Cd2PCl (space group P3m1) by LDA => formation energy from the elements -0.35 eV/atom
Se₄TaW (space group P6̄m2) by LDA (remark: doubtful: it includes the strain energy of another functional's geometry) => formation energy from the elements -0.70 eV/atom